Simulation summary

## ordered Ga0.4Al0.2In0.4Sb (R3m)
DFT-PBEsol results
ΔH_f: -0.08 eV atom⁻¹

## ordered CsSnCl2.5I0.5 (Amm2)
WC results
remark: doubtful: it includes the strain energy of another functional's geometry
ΔH_f: -1.41 eV atom⁻¹

## PdAu2In (Fm-3m)
DFT (r2SCAN) results
ΔH_f: -0.25 eV atom⁻¹

## CdZn6S7 (R3m)
DFT-PBEsol results
ΔH_f: -0.79 eV atom⁻¹